Simulation summary

- TiSnGe2O8 in #71: WC (remark: doubtful: it includes the strain energy of another functional's geometry) enthalpy of formation -1.94 eV atom⁻¹